CuLi3 (space group Pmm2) / DFT (r2SCAN) / E_f: 0.07 eV per atom
TlAgGeF6 (space group P312), -4.5% biaxial strain in the (0001) plane / DFT (PBEsol) / atomic volume: 17.5 A^3/atom
Y3N2 (space group P-3m1) / r²SCAN+SOC / electronic DOS in a window of about ±0.2 eV centered on the Fermi energy: 0.297 states/eV per atom
Li3FrS2 (space group P-3m1) / r²SCAN+SOC / directional harmonic mean hole mass ⟨1/m_h*⟩⁻¹: 2.914 m₀
BiCa2LiO (space group P4/mmm) / r²SCAN+D3(BJ) / directional harmonic mean hole mass ⟨1/m_h*⟩⁻¹: 0.119 m₀
GeZr2TiO8 (space group Cmm2) / hybrid DFT (HSE06) / E_f: -2.94 eV per atom
AlGa2P2As (space group Cm), +1.6% uniaxial strain along [100], other dimensions held / DFT (r2SCAN) / wavenumber of the lowest-lying optical phonon at the Brillouin zone centre (negative if imaginary): 70.85 cm⁻¹ / mean electronic dielectric constant ε_∞: 9.263 / long-wavelength index of refraction (isotropic average): 3.043
Al3Ag4 (space group Immm), +1% biaxial strain in the (001) plane / EAM (force field) (remark: doubtful: it relaxed to a cell whose proportions differ from the given one's by over 8%) / atomic volume: 16.9 A^3/atom
MnBa2H7 (space group Cm), on the lattice of Ba2ReH7 / DFT (PBEsol) / calculated lowest direct band-gap energy E_dir: 0.917 eV
NaPSe2 (space group R-3m) / LC-ωPBE / calculated band gap: 5.10 eV
Hg3Zn2Te5 (space group I-4m2) / PET-OMAD-S+D3(BJ) (machine-learned potential) / E_f: -0.14 eV per atom
BiGa2Rh4Nb4Sb (space group I-4) / hybrid DFT (HSE06) / calculated lowest direct band-gap energy E_dir: 0.979 eV
Hg2Cd3S4Se (space group R3m) / DFT (LDA) / atomic volume: 25.2 A^3/atom
InTi3B (space group Pm-3m) / LAK / atomic volume: 16.6 A^3/atom
NiRuTa2 (space group P4/mmm) / DFT (LDA) (remark: without LO-TO splitting) / highest Γ-point phonon frequency: 229 cm⁻¹
Y2LaNC2 (space group P-3m1), +2% biaxial strain in the (0001) plane / DFT (PBEsol) (remark: without LO-TO splitting) / highest Γ-point phonon frequency: 442 cm⁻¹
CuNa2LiO2 (space group I4/mmm) / DFT (PBEsol) / wavenumber of the lowest-lying optical phonon at the Brillouin zone centre (negative if imaginary): 159.2 cm⁻¹ / mean electronic dielectric constant ε_∞: 3.946 / long-wavelength index of refraction (isotropic average): 1.986 / signed birefringence (n_ε − n_ω): 0.166
InV2 (space group I4/mmm), +3% uniaxial strain along [001], other dimensions held / DFT (r2SCAN) / phonon contribution to the basal-plane electrical resistivity at 300 K: 12.66 micro-ohm cm / phonon-limited electrical resistivity ρ_c at 300 K: 86.26 micro-ohm cm / λ: 0.286 / electronic mean free path ℓ at 300 K: 7.132 nm
MoZr2B6 (space group P6/mmm) / DFT (PBEsol) / wavenumber of the lowest-lying optical phonon at the Brillouin zone centre (negative if imaginary): 204.1 cm⁻¹ / phonon contribution to the basal-plane electrical resistivity at 300 K: 25.28 micro-ohm cm / phonon-limited electrical resistivity ρ_c at 300 K: 24.10 micro-ohm cm / λ: 0.968 / electronic mean free path ℓ at 300 K: 4.091 nm
AgNa2YCl6 (space group R3) / PET-OMAD-S (machine-learned potential) / E_f: -1.76 eV per atom
RhLi2O2F (space group P-3m1) / RPA@r²SCAN / E_f: -1.98 eV per atom
CdMg3S3Se (space group R3m) / SevenNet-0 (machine-learned potential) / VRH shear modulus G: 18.20 GPa / aggregate Young's modulus Y (VRH): 48.87 GPa / elastic stiffness constant C11: 80.61 GPa / elastic stiffness constant C12: 38.57 GPa / elastic stiffness constant C13: 33.95 GPa / elastic stiffness constant C33: 91.78 GPa
In4Pt5Pd3 (space group P-1) / SevenNet-0 (machine-learned potential) / VRH shear modulus G: 30.19 GPa / aggregate Young's modulus Y (VRH): 85.08 GPa / frequency of the highest optical mode at Γ in the computed cell: 164.1 cm⁻¹ / alloy formation enthalpy from the C2/m parent compounds Pd2In and Pt2In: -18.91 meV atom⁻¹ / Voigt-Reuss-Hill Poisson ratio ν_VRH: 0.409 / polycrystalline P-wave velocity: 3.727 km/s
Zn3SSeTe (space group Imm2) / DFT (PBEsol) / bulk modulus K: 63 GPa